First-principles data

- cubic Co1 Fe1 Ga1 Rh1 (F4̄3m), (110) facet, 6.2 Å slab: optPBE-vdW workfunction 4.9 eV
- Fe5Co5PtNi (Imm2), neutral Fe vacancy (site 4 of 5), 24-atom cell: DFT (PBEsol) electronic density of states near the Fermi level (within about 0.4 eV) 0.862 states/eV per atom, spin polarization ratio near the Fermi energy -44.40 %, total magnetization of the cell 42.95 μB, max. atomic spin moment ms 2.886 μB
- orthorhombic C1 Fe2 P1 Sc1 (Cmcm): PET-OMat-S (machine-learned potential) ΔEf -0.7 eV/atom
- tetragonal As1 Sc2 Se1 (P4/mmm), neutral Se_Sc (next to 4 As and 2 Se), supercell size: 32 atoms, reference: pure elements: r2SCAN+SOC formation energy 5.8 eV
- tetragonal Cu1 Hf4 P1 (P4/mcc), (101) facet, 6.0 Å slab: HSE06 hybrid DFT (remark: doubtful: it includes the strain energy of another functional's geometry) surface energy σ 1.9 J/m2
- rhombohedral Cs1 S2 Yb1 (R3̄m), (112̄0) facet, 4.0 Å slab: HSE12s (remark: 4f levels left out) computed electronic band gap 3.9 eV
- CaPdAs2 (P21/m): HSE06 hybrid DFT electronic density of states near the Fermi level (within about 0.4 eV) 0.287 states/eV per atom
- MnGaGe (I4/mmm), (001) surface, 23.0 Å film: SevenNet-0 (machine-learned potential) surface energy σ 0.4 J/m2